Computed values

Formula  Space group  Case  Theory  E_surf [J/m2]
IrPTe  P213, #198  (001) surface, t_film = 12.0 Å  GGA-PBEsol  1.32
TaW  P-1, #2  (001) surface, t_film = 9.1 Å  GGA-PBEsol  2.92